Simulation summary

Within transition-state theory on ωB97M-V//r²SCAN+rVV10, thiophene adsorbed on methylated amorphous SiO2 (a model of SiOCH), with 2.8 Si-CH3 and 1.4 OH per nm² (1.45 nm² cell, gas at 10 Pa) (remark: not checked against measurements; one patch of a glass that a learned potential made; the slab may have a lower form) is found to have a log10 of the equilibrium fractional coverage by the intact molecule, ignoring reactions (250 °C) of -6.5.